DFT results

| Formula | Space group | Case | Method | Remark | Result |
|---|---|---|---|---|---|
| Cu2Pt3Ag4 | Imm2 | - | r2SCAN meta-GGA | - | DOS near E_F (about ±0.4 eV) 0.433 states/eV per atom; mixing energy relative to Pt5Ag4 and Cu5Ag4 in the I4/mmm structure -37.36 meV per atom |
| Sc4GeSe3 | I4/mmm | neutral nitrogen in an interstitial position, 32 atoms per supercell | mBEEF | - | DOS near E_F (about ±0.4 eV) 0.364 states/eV per atom |
| Ca2CoIn8 | P4/mmm | - | HSE06 hybrid DFT | - | DOS near E_F (about ±0.4 eV) 0.368 states/eV per atom |
| Ti5Nb3C4 | Cm | neutral vacancy on the titanium sublattice (site 3 of 4), 24 atoms per supercell | HSE06 hybrid DFT | - | DOS near E_F (about ±0.4 eV) 0.369 states/eV per atom |
| Ca3Cu2Mn2Sb4 | P-3m1 | neutral Sb vacancy (3-fold site), 33-atom cell | r2SCAN meta-GGA | - | DOS near E_F (about ±0.4 eV) 0.269 states/eV per atom; total magnetic moment per cell 0.023 Bohr magnetons; largest single-site spin moment (m_max) 4.346 Bohr magnetons |
| Fe2Pd3Ni3 | Pmmm | - | DFT (PBEsol) | - | DOS near E_F (about ±0.4 eV) 0.919 states/eV per atom; spin polarization near E_F -60.36 %; largest single-site spin moment (m_max) 3.119 Bohr magnetons |
| Ru2CuZn9 | P4/mmm | neutral vacancy on the ruthenium sublattice, 48 atoms per supercell | r2SCAN meta-GGA | - | DOS near E_F (about ±0.4 eV) 0.382 states/eV per atom |
| MgAu2Bi | P4/mmm | neutral magnesium antisite on the gold site, 32 atoms per supercell | DFT (PBEsol) | doubtful | DOS near E_F (about ±0.4 eV) 0.333 states/eV per atom |
| Ca3Mg3In8 | C2/m | neutral vacancy on the magnesium sublattice (next to 4 In and 4 Mg), 28 atoms per supercell | HSE06 hybrid DFT | - | DOS near E_F (about ±0.4 eV) 0.307 states/eV per atom |
| La2AuIn8 | P4/mmm | gadolinium substituting for lanthanum, 1/8 substitution | r2SCAN meta-GGA | - | DOS near E_F (about ±0.4 eV) 0.412 states/eV per atom; spin polarization near E_F -0.83 %; total magnetic moment per cell 7.03 Bohr magnetons; largest single-site spin moment (m_max) 7.221 Bohr magnetons |
| Co7Ni5 | Pmm2 | - | GAM | - | DOS near E_F (about ±0.4 eV) 1.108 states/eV per atom; spin polarization near E_F -76.72 %; largest single-site spin moment (m_max) 1.845 Bohr magnetons |
| Nb3Cu | Pm-3n | - | optPBE-vdW | - | DOS near E_F (about ±0.4 eV) 1.157 states/eV per atom |
| CrCu7 | Fm-3m | - | DFT-LDA | - | DOS near E_F (about ±0.4 eV) 0.418 states/eV per atom; spin polarization near E_F 1.38 %; largest single-site spin moment (m_max) 3.197 Bohr magnetons |
| CoPdSb2 | P-3m1 | neutral oxygen in an interstitial position, 36 atoms per supercell | HSE06 hybrid DFT | - | DOS near E_F (about ±0.4 eV) 0.395 states/eV per atom |
| HfTi3Cr3N7 | I4mm | - | r2SCAN meta-GGA | not the ground state | DOS near E_F (about ±0.4 eV) 0.326 states/eV per atom; spin polarization near E_F 2.60 %; largest single-site spin moment (m_max) 2.529 Bohr magnetons |
| RuCu3Al6 | P3m1 | cadmium substituting for aluminum (site 1 of 6), 1/18 substitution | HSE06 hybrid DFT | - | DOS near E_F (about ±0.4 eV) 0.185 states/eV per atom |